Simulation summary

Calculations on CsCl-type CsAu in Pm-3m (at 2 GPa) with PBE yield a hole effective mass (harmonic mean over directions) of 0.145 m_e. With r2SCAN, we obtain for TiMo3CN3 in P3m1, trigonal (+1.12% shear strain between [1-100] and [0001]) an avg. NN distance r_NN of 2.150 Å, a shortest Mo–neighbor distance in the first coordination shell of 2.132 Å and a d_max from Mo to its first coordination shell of 2.257 Å. With PBEsol, we obtain for AgAuS in Fddd, orthorhombic (+2.4% biaxial strain in the (001) plane, other dimensions held) (remark: doubtful: the gap is so narrow that the bands may be inverted) a hole effective mass (harmonic mean over directions) of 0.704 m_e. Calculations on B2NAs in P-4m2 (+0.5% biaxial strain in the (110) plane) with GFN1-xTB (tight binding) yield a mean atomic volume of 10 Å^3/atom. Calculations on sylvanite (AuAgTe4) (-4.5% biaxial strain in the (100) plane, other dimensions held) with PBE+D3(BJ) yield an average of the two in-plane principal stresses (tension taken as positive) of -3.593 GPa. With PBEsol, we obtain for La2CoTiO6 in Fm-3m a mean atomic volume of 11 Å^3/atom. Calculations on TiTaVSi6 in P2, monoclinic (+2% biaxial strain in the (100) plane) with MS2 yield a calculated VBM–CBM gap of 0.0 eV. With r2SCAN, we obtain for Ag2Cu3 in R-3m, rhombohedral an a-axis lattice constant of 2.744 Å, a c-axis lattice parameter of 32.25 Å, a crystallographic density D_x of 9.628 g cm⁻³, an avg. NN distance r_NN of 2.581 Å, a shortest Ag–neighbor distance in the first coordination shell of 2.716 Å and a d_max from Ag to its first coordination shell of 2.953 Å. With AM05, we obtain for GaAl6NAs6 in Cm, monoclinic an enthalpy of formation of -0.4 eV/atom. Calculations on BiMn2SbO6 in Cm, monoclinic with PBE yield a density of states within about 0.2 eV of the Fermi energy of 0.140 states/eV per atom, a spin polarization P close to the Fermi level of 100 % and a maximum spin magnetic moment on a single atom of 3.707 μ_B. With r2SCAN+D3(BJ), we obtain for BiSe3 in P4/mmm (remark: doubtful: it includes the strain energy of another functional's geometry) an enthalpy of formation of 0.3 eV/atom. Calculations on ordered BaZr0.5Ti0.5O3 in Amm2, orthorhombic with CHGNet 0.3.0 (machine-learned potential) yield a mean atomic volume of 15 Å^3/atom. With rSCAN, we obtain for CuAl3 in P4/mmm (remark: doubtful: it includes the strain energy of another functional's geometry) an E − E(P-3m1) of -71.18 meV per atom. Calculations on MgCdHgSe3 in P3m1, trigonal (+0.8% biaxial strain in the (11-20) plane) with mBJ yield a hole effective mass (harmonic mean over directions) of 0.356 m_e. With PBE+D3, we obtain for NaCl-type CsBr an effective mass of electrons of 0.40 m_e. Calculations on ordered Hg0.5Zn0.5Al3 in P4/mmm, tetragonal with WC yield a density of states within about 0.2 eV of the Fermi energy of 0.362 states/eV per atom.